First-principles data

Ba3Na3AsSb2 (space group P-62m, No. 189), (10-10) surface, 21.6 Å slab; r2SCAN; IP: 2.9 eV
IrAsTe, (010) film, about 12 Å thick, with Se for the outermost Te; HSE06; IP: 5.8 eV
CrCdTlCl6 (space group P312, No. 149), (11-20) surface, 13.0 Å slab; r2SCAN; IP: 7.2 eV
TiS2I2, Cl substituting for S (Cl_S) (site 1 of 2) in a sheet, site fraction 1/12; r2SCAN+D3(BJ) (remark: doubtful); IP: 5.8 eV
ZnCaO2 (space group Pnma, No. 62), (001) surface, 5.3 Å slab; LDA; IP: 6.1 eV
ordered PbSnS1.5Se0.5 (space group R-3m, No. 166), (10-10) surface, 4.8 Å slab; HSE06; IP: 4.7 eV
AlGaBaTe4 (space group P4/nbm, No. 125), (100) surface, 4.2 Å slab; r2SCAN+D4; IP: 5.4 eV
Ag2ThBa2Se5 (space group C2/m, No. 12), (010) surface, 4.3 Å slab; HSE06; IP: 5.4 eV
NaSe (space group P63/mmc), (11-20) surface, 4.7 Å film; r2SCAN; IP: 4.2 eV
calcium iodide (space group R-3m, No. 166), two-dimensional structure, 4-layer; HSE06+D3; IP: 7.3 eV
AlSc5N6 (space group Cmmm, No. 65), (010) surface, 6.6 Å slab; r2SCAN; IP: 3.3 eV
Tl2BeGeTe4 (space group I-42m, No. 121), (001) surface, 9.8 Å slab; PBEsol; IP: 4.7 eV
ordered AuBr0.5I0.5 (space group P4_2cm, No. 101), two-dimensional structure, 1 layer thick; r2SCAN (remark: doubtful); IP: 5.0 eV
SrSbO2Cl (space group Cmcm, No. 63), (100) surface, 8.5 Å slab; vdW-DF2; IP: 6.2 eV
W3Mo2S10, sheet; r2SCAN+rVV10; IP: 6.0 eV
ordered PbS0.5Se0.5, two-dimensional structure; HSE06@PBE (remark: doubtful); IP: 4.7 eV